bare Ru(0001) surface, reaction MoCl4* → MoCl3* + Cl* (further dissociation; following MoCl5 → MoCl4* + Cl*; the grafted Mo is bonded to one Ru of the surface), A = 1.01 nm² per surface cell / r²SCAN+rVV10 (remark: not checked against measurements) / ΔE_rxn, product at the best site found 0.31 eV